Computed values

When SrAl2O4 (P21) is calculated with diffusion Monte Carlo on cohesion (with LDA's fixed nodes, against r2SCAN), the DMC correction to E_coh is -0.06 eV/atom.
We ran r2SCAN+rVV10 on rock-salt KBr (Fm3̄m, cubic) and found that its G-modulus is 9 GPa and its elastic modulus (E) is 24 GPa. In experiments on KBr (Fm-3m), the shear modulus is 7.94 GPa (rock salt, 293 K, Hill average of single-crystal constants, resonance) and the Young's modulus is 27.4 GPa.
We ran r2SCAN meta-GGA on the Sr-Pd-Sn compound SrPdSn₃ (I4mm, tetragonal) and found that its bulk modulus is 64 GPa.
We ran r2SCAN meta-GGA on titanium antimonide (Ti₅Sb) (P6̄2m, hexagonal) and found that its ρ is 5.64 g/cm^3, its decomposition energy ΔE_d (compound minus competing phases) is 92 meV atom⁻¹, its cohesive energy is 4.53 eV/atom and its electronic DOS g(E_F) is 1.00 per eV per atom.
When the (100) surface plane of calcium zirconium sulfide (Ca₆ZrS₈) (Fm3̄m, cubic) is calculated with r2SCAN meta-GGA, the γ_surf is 0.51 J/m^2.
When the Zr-Nb compound ZrNb₇ (R3̄m, rhombohedral) is calculated with r2SCAN meta-GGA, the V/N is 18.6 Å³ per atom.
When the Y-Co-Sn compound YCoSn (Pnma, orthorhombic) is calculated with r2SCAN+DMFT at 600 K with a fixed double counting, paramagnetic, the DMFT spectral gap in the paramagnetic state is 0.0 eV, the maximum DMFT instantaneous local moment √⟨m_z²⟩ is 1.47 Bohr magnetons and the max. long-lived local moment m_z (DMFT, PM phase) is 0.39 Bohr magnetons.
When the Ba-Ag-In compound BaAg₂In₅ (Immm, orthorhombic) is calculated with r2SCAN meta-GGA, the calculated E_g is 0.00 eV.